Simulation summary

crystal  symmetry  theory  result
Fe₃Ir₃Ga₂  Pmmm, #47  r2SCAN  iron 3d density of states at the Fermi energy per eV per iron atom 0.48; iridium 5d density of states at the Fermi energy per eV per iridium atom 0.37; gallium 4s density of states at the Fermi energy per eV per gallium atom 0.046; gallium 4p density of states at the Fermi energy per eV per gallium atom 0.12
Ca2Co5C4  Fmmm  r2SCAN  calcium 3d density of states at the Fermi energy per eV per calcium atom 0.20; cobalt 3d density of states at the Fermi energy per eV per cobalt atom 0.57; carbon 2p density of states at the Fermi energy per eV per carbon atom 0.22
TiCoIrGe  I-4m2  r2SCAN  titanium 3d density of states at the Fermi energy per eV per titanium atom 0.18; cobalt 3d density of states at the Fermi energy per eV per cobalt atom 0.24; iridium 5d density of states at the Fermi energy per eV per iridium atom 0.068; germanium 4s density of states at the Fermi energy per eV per germanium atom 0.003; germanium 4p density of states at the Fermi energy per eV per germanium atom 0.070
Hf₂ZrO  Pnna, #52  r2SCAN  hafnium 5d density of states at the Fermi energy per eV per hafnium atom 0.48; zirconium 4d density of states at the Fermi energy per eV per zirconium atom 0.50; oxygen 2p density of states at the Fermi energy per eV per oxygen atom 0.030